Computed values

Q: What does r2SCAN+U give for CsFeGe2O6 [I41/a]?
A: The ΔEf is -1.92 eV atom⁻¹.

Task: estimate the DFT-r2SCAN result for Zr5C3N2 [R-3m].
Answer: ΔEf -1.43 eV atom⁻¹

Task: estimate the DFT-r2SCAN result for Fe2RhSi6 [Cmmm, No. 65] (no spin).
Answer: ΔEf -0.21 eV atom⁻¹

Q: What does r2SCAN+rVV10 give for OsSeS [P213]?
A: The ΔEf is -0.39 eV atom⁻¹.

Task: estimate the rev-vdW-DF2 result for SiAsS [P-1, No. 2].
Answer: ΔEf -0.31 eV atom⁻¹

Task: estimate the DFT-r2SCAN result for neodymium iridate [Fd-3m, No. 227].
Answer: ΔEf -2.19 eV atom⁻¹

Task: estimate the DFT-r2SCAN result for KTlLa4O4Te3 [P4/mmm].
Answer: ΔEf -2.68 eV atom⁻¹

Q: What does r2SCAN+rVV10 give for Li4Sn [P2_13, No. 198]?
A: The ΔEf is -0.38 eV atom⁻¹.

Task: estimate the DFT-r2SCAN result for IrWO6 [P2_1/c, No. 14].
Answer: ΔEf -1.40 eV atom⁻¹

Q: What does r2SCAN+rVV10 give for barium hexafluorogermanate [R-3m, No. 166]?
A: The ΔEf is -3.42 eV atom⁻¹.

Measurements on AlF3 (R-3c) find a formation enthalpy of -1497 kJ/mol (single crystal, 298 K).
Q: What does DFT-r2SCAN give for AlF3 [P21/m]?
A: The ΔEf is -3.84 eV atom⁻¹.

Q: What does DFT-r2SCAN give for BaY2O4 [P2/m]?
A: The ΔEf is -3.44 eV atom⁻¹.